DFT results

When the reaction O-[C3H9Si]* + Ni(dmap)2 → O-Ni(dmap)* + [C3H9Si]dmap (Ni(dmap)2 = bis(1-dimethylamino-2-propoxo)nickel) at a full inhibitor layer of (dimethylamino)trimethylsilane (bound by SiMe3(NMe2) + H* → SiC3H9* + C2H7N; 0.7 per nm²) on methylated a-SiO2 representing SiOCH, with surface densities of 2.8 nm⁻² for Si-CH3 and 1.4 nm⁻² for OH (at a gas pressure of 10 Pa, in a 1.45 nm² simulation cell) is calculated with transition-state theory on HSE06-D3(BJ)//r2SCAN+rVV10 (remark: not checked against measurements; an unconfirmed saddle; one patch of a glass that a learned potential made; the slab may have a lower form; with estimated vibrations), the decadic logarithm of the rate coefficient in s⁻¹ for reaction out of the adsorbed state at 250 °C is -8.0.
We ran transition-state theory on rev-vdW-DF2//r2SCAN+rVV10 on the reaction [C2H5S]* + HfCp(NMe2)3 → NMe2* + [C2H5S]Hf(C5H5)(NMe2)2 (HfCp(NMe2)3 = (cyclopentadienyl)tris(dimethylamido)hafnium) at a full inhibitor layer of ethanethiol (bound by EtSH → C2H5S* + ½ H2; 6.1 per nm²) on bare W(110) slab (at a gas pressure of 10 Pa, in a 1.48 nm² simulation cell) (remark: not checked against measurements; from a constrained structure, not a true saddle; with estimated vibrations) and found that its decadic logarithm of the rate coefficient in s⁻¹ for reaction out of the adsorbed state at 250 °C is -54.1.
When the reaction Ru(tmm)(CO)3 → C7H5O3Ru* + H* (by C-H scission; Ru(tmm)(CO)3 = tricarbonyl(trimethylenemethane)ruthenium) at a full inhibitor layer of (dimethylamino)dimethyl(octyl)silane (bound by SiMe2(nOct)(NMe2) → SiC12H28N* + ½ H2; 1.9 per nm²), less one molecule per cell, on bare Ru(0001) slab (at a gas pressure of 10 Pa, in a 1.57 nm² simulation cell) is calculated with transition-state theory on rev-vdW-DF2//r2SCAN+rVV10 (remark: not checked against measurements; from a constrained structure, not a true saddle; the reference layer relaxed to a lower form; the top may be a constrained point on the way into the layer; with estimated vibrations), the decadic logarithm of the rate coefficient in s⁻¹ for reaction out of the adsorbed state at 250 °C is 12.9.
When the reaction O-[C4H12NSi]* + Hf(NEtMe)4 → O-Hf(NEtMe)3* + [C4H12NSi]NEtMe (Hf(NEtMe)4 = tetrakis(ethylmethylamido)hafnium) at a full inhibitor layer of bis(dimethylamino)dimethylsilane (bound by SiMe2(NMe2)2 + H* → SiC4H12N* + C2H7N; 1.7 per nm²) on amorphous HfO2 surface with an OH density of 6.7 nm⁻² (at a gas pressure of 10 Pa, in a 1.19 nm² simulation cell) is calculated with transition-state theory on rev-vdW-DF2//r2SCAN+rVV10 (remark: not checked against measurements; a higher saddle may lie on the way; from a constrained structure, not a true saddle; one patch of a glass that a learned potential made; other bonds change too; the true top may be higher; with estimated vibrations), the decadic logarithm of the rate coefficient in s⁻¹ for reaction out of the adsorbed state at 250 °C is -7.2.
When the reaction Ru(dmbd)(CO)3 → RuC9H10O3* (in which the surface's Si-N bond parts; Ru(dmbd)(CO)3 = tricarbonyl(2,3-dimethylbutadiene)ruthenium) on a-Si3N4 with 4.3 F/nm² and 4.3 NH/nm² (at a gas pressure of 10 Pa, in a 1.16 nm² simulation cell) is calculated with transition-state theory on rev-vdW-DF2//r2SCAN+rVV10 (remark: this method missed its lab check on sticking probabilities; its edge-sharing tetrahedra may be unusually reactive; one patch of a glass that a learned potential made; the slab has a lower form; with estimated vibrations), the decadic logarithm of the rate coefficient in s⁻¹ for reaction out of the adsorbed state at 250 °C is -7.2.
We ran transition-state theory on rev-vdW-DF2//r2SCAN+rVV10 on the reaction Mo(CO)6 → Mo(CO)5* + CO* at a full inhibitor layer of butanethiol (bound by BuSH → C4H9S* + ½ H2; 5.6 per nm²) on bare TiN(100) (1.78 nm² cell, gas at 10 Pa) (remark: not checked against measurements; from a constrained structure, not a true saddle; its electronic state is in doubt; the reference layer relaxed to a lower form; with estimated vibrations) and found that its decadic logarithm of the rate coefficient in s⁻¹ for reaction out of the adsorbed state at 250 °C is -40.8.
When the reaction [C5H9O2]* + Ru(tmm)(CO)3 → [C5H9O2]Ru(tmm)(CO)2* + CO (Ru(tmm)(CO)3 = tricarbonyl(trimethylenemethane)ruthenium) at a full inhibitor layer of pivalic acid (bound by tBuCOOH → C5H9O2* + ½ H2; 3.4 per nm²) on bare Cu(111) slab (at a gas pressure of 10 Pa, in a 1.48 nm² simulation cell) is calculated with transition-state theory on rev-vdW-DF2//r2SCAN+rVV10 (remark: not checked against measurements; a higher saddle may lie on the way; an unconfirmed saddle; with estimated vibrations), the decadic logarithm of the rate coefficient in s⁻¹ for reaction out of the adsorbed state at 250 °C is -15.8.
We ran transition-state theory on optB88-vdW//r2SCAN+rVV10 on the reaction Ru(tmm)(CO)3 → RuC6H6O2* + CO* (Ru(tmm)(CO)3 = tricarbonyl(trimethylenemethane)ruthenium) on Mo(110), with half a layer of O in threefold hollows (2×1) (1.12 nm² cell, gas at 10 Pa) (remark: r2SCAN+rVV10 missed its lab check on sticking probabilities; a lower, reacted state exists; with estimated vibrations) and found that its decadic logarithm of the rate coefficient in s⁻¹ for reaction out of the adsorbed state at 250 °C is 10.6.
When the reaction MoO2Br2 → MoOBr2* + O* on clean c-TaN(100), distorted (at a gas pressure of 10 Pa, in a 1.54 nm² simulation cell) is calculated with transition-state theory on rev-vdW-DF2//r2SCAN+rVV10 (remark: this method missed its lab check on sticking probabilities; a higher saddle may lie on the way; its electronic state is in doubt; other bonds change too; the ideal slab's distortion is peculiar to this cell; the saddle may be that of another motion; with estimated vibrations), the decadic logarithm of the rate coefficient in s⁻¹ for reaction out of the adsorbed state at 250 °C is 1.6.
When the reaction O-H* + Ru(EtCp)(NC4H4) → O-Ru(NC4H4)* + EtCpH (Ru(EtCp)(NC4H4) = (ethylcyclopentadienyl)(pyrrolyl)ruthenium) on a-WO3 surface (4.1 OH nm⁻²) representing the native oxide of tungsten (at a gas pressure of 10 Pa, in a 1.46 nm² simulation cell) is calculated with transition-state theory on HSE06-D3(BJ)//r2SCAN+rVV10 (remark: r2SCAN+rVV10 missed its lab check on sticking probabilities; a lower path may exist; one patch of a glass that a learned potential made), the decadic logarithm of the rate coefficient in s⁻¹ for reaction out of the adsorbed state at 250 °C is -2.2.
When the reaction Si-H* + HfCl4 → Si-HfCl3* + HCl on H-passivated Si(110) with a single H bonded to every outermost Si atom (at a gas pressure of 10 Pa, in a 1.25 nm² simulation cell) is calculated with transition-state theory on HSE06-D3(BJ)//r2SCAN+rVV10 (remark: r2SCAN+rVV10 missed its lab check on sticking probabilities; with estimated vibrations), the decadic logarithm of the rate coefficient in s⁻¹ for reaction out of the adsorbed state at 250 °C is -7.1.
When the reaction [C4H7O]* + Ru(EtCp)2 → EtCp* + [C4H7O]Ru(EtCp)* (Ru(EtCp)2 = bis(ethylcyclopentadienyl)ruthenium) at a full inhibitor layer of butanal (bound by butanal → C4H7O* + ½ H2; 6.1 per nm²), less one molecule per cell, on bare Co(0001) slab (at a gas pressure of 10 Pa, in a 1.47 nm² simulation cell) is calculated with transition-state theory on rev-vdW-DF2//r2SCAN+rVV10 (remark: not checked against measurements; a structure isn't fully relaxed; from a constrained structure, not a true saddle; the reference layer relaxed to a lower form; with estimated vibrations), the decadic logarithm of the rate coefficient in s⁻¹ for reaction out of the adsorbed state at 250 °C is -45.3.
We ran transition-state theory on optB88-vdW//r2SCAN+rVV10 on the reaction Hf(NMe2)4 → C8H23HfN4* + H* (by C-H scission; Hf(NMe2)4 = tetrakis(dimethylamido)hafnium) at a full inhibitor layer of butanethiol (bound by BuSH → C4H9S* + H*; 2.5 per nm²), less one molecule per cell, on clean (100)-oriented TiC surface (at a gas pressure of 10 Pa, in a 1.21 nm² simulation cell) (remark: not checked against measurements; crowded by its periodic images; with estimated vibrations) and found that its decadic logarithm of the rate coefficient in s⁻¹ for reaction out of the adsorbed state at 250 °C is -5.9.
When the reaction Ge-H* + MoCl5 → Ge-MoCl4* + HCl at a full inhibitor layer of (dimethylamino)trimethylsilane (bound by SiMe3(NMe2) + H* → SiC3H9* + C2H7N; 3.3 per nm²), less one molecule per cell, on Si0.5Ge0.5(100) with OH on the Si end and H on the Ge end of each dimer, placed on alternate sides of the row (at a gas pressure of 10 Pa, in a 1.22 nm² simulation cell) is calculated with transition-state theory on HSE06-D3(BJ)//r2SCAN+rVV10 (remark: not checked against measurements; an electron may have moved between the precursor and the surface; from a constrained structure, not a true saddle; its electronic state is in doubt; one random arrangement of the alloy; with estimated vibrations), the decadic logarithm of the rate coefficient in s⁻¹ for reaction out of the adsorbed state at 400 °C is 0.9.
When the reaction O-H* + GaCl3 → O-GaCl2* + HCl on amorphous Al2O3 surface with an OH density of 7.2 nm⁻² (at a gas pressure of 10 Pa, in a 1.11 nm² simulation cell) is calculated with transition-state theory on optB88-vdW//r2SCAN+rVV10 (remark: r2SCAN+rVV10 missed its lab check on sticking probabilities; includes a surface proton's move; one patch of a glass that a learned potential made; other bonds change too; the saddle covers only part of the step; the slab has a lower form), the decadic logarithm of the rate coefficient in s⁻¹ for reaction out of the adsorbed state at 250 °C is 0.7.
We ran transition-state theory on HSE06-D3(BJ)//r2SCAN+rVV10 on the reaction O-H* + Ru(EtCp)(dmpd) → O-Ru(dmpd)* + EtCpH (Ru(EtCp)(dmpd) = (2,4-dimethylpentadienyl)(ethylcyclopentadienyl)ruthenium) on amorphous Ta2O5 surface with an OH density of 4.7 nm⁻² (at a gas pressure of 10 Pa, in a 1.27 nm² simulation cell) (remark: r2SCAN+rVV10 missed its lab check on sticking probabilities; one patch of a glass that a learned potential made; the saddle may be that of another motion; the slab has a lower form) and found that its decadic logarithm of the rate coefficient in s⁻¹ for reaction out of the adsorbed state at 250 °C is -3.2.
We ran transition-state theory on optB88-vdW//r2SCAN+rVV10 on the reaction MoO2Cl2 → MoO2Cl* + Cl* at a full inhibitor layer of butylphosphonic acid (bound by BuPO3H2 → PC4H10O3* + H*; 2.8 per nm²) on wz-CoO(0001) with 5.7 bridging OH nm⁻², as a model of the native oxide on cobalt (at a gas pressure of 10 Pa, in a 1.40 nm² simulation cell) (remark: not checked against measurements; this method nearly closes the oxide's gap; with estimated vibrations) and found that its decadic logarithm of the rate coefficient in s⁻¹ for reaction out of the adsorbed state at 400 °C is 4.6.
When the reaction O-H* + MoO2Cl2 → O-MoOCl2(OH)* on hydroxylated rutile SnO2(110), with 4.7 terminal OH and 4.7 bridging OH per nm² (1.29 nm² cell, gas at 10 Pa) is calculated with transition-state theory on optB88-vdW//r2SCAN+rVV10 (remark: r2SCAN+rVV10 missed its lab check on sticking probabilities; a lower path may exist; other bonds change too; sensitive to the slab's thickness; with estimated vibrations), the decadic logarithm of the rate coefficient in s⁻¹ for reaction out of the adsorbed state at 250 °C is 8.5.
We ran transition-state theory on rev-vdW-DF2//r2SCAN+rVV10 on the reaction MoO2Cl2 → MoO2Cl* + Cl* at a full inhibitor layer of (dimethylamino)trimethylsilane (bound by SiMe3(NMe2) → SiC5H14N* + H*; 2.7 per nm²), less one molecule per cell, on bare Si-Co-Si-terminated CoSi2(111) surface (at a gas pressure of 10 Pa, in a 1.10 nm² simulation cell) (remark: not checked against measurements; from a constrained structure, not a true saddle; with estimated vibrations) and found that its decadic logarithm of the rate coefficient in s⁻¹ for reaction out of the adsorbed state at 400 °C is 13.0, its lg(k_rev/s⁻¹), T = 400 °C is 9.8 and its base-10 logarithm of the per-site forward rate in s⁻¹ at 400 °C, assuming no reverse reaction is 4.2.
We ran transition-state theory on HSE06-D3(BJ)//r2SCAN+rVV10 on the reaction Zr(NMe2)4 → Zr(NMe2)3* + NMe2* (Zr(NMe2)4 = tetrakis(dimethylamido)zirconium) at a full inhibitor layer of acetylacetone (enol) (bound by Hacac + OH* → C5H7O2* + H2O; 3.0 per nm²) on hydroxylated (-111) surface of monoclinic ZrO2, with 4.5 bridging OH groups per nm² (at a gas pressure of 10 Pa, in a 1.33 nm² simulation cell) (remark: not checked against measurements; from a constrained structure, not a true saddle; with estimated vibrations) and found that its decadic logarithm of the rate coefficient in s⁻¹ for reaction out of the adsorbed state at 250 °C is -30.4.
When the reaction Hf(NEtMe)4 → Hf(NEtMe)3* + NEtMe* (with further changes of bonds; Hf(NEtMe)4 = tetrakis(ethylmethylamido)hafnium) on hydroxylated (0001) face of hexagonal wurtzite ZnO with OH in bridging positions at 5.6 groups per nm² (at a gas pressure of 10 Pa, in a 1.08 nm² simulation cell) is calculated with transition-state theory on rev-vdW-DF2//r2SCAN+rVV10 (remark: this method missed its lab check on sticking probabilities; crowded by its periodic images; includes a rearrangement of the surface; the polar slab has an unscreened field), the decadic logarithm of the rate coefficient in s⁻¹ for reaction out of the adsorbed state at 250 °C is 7.3.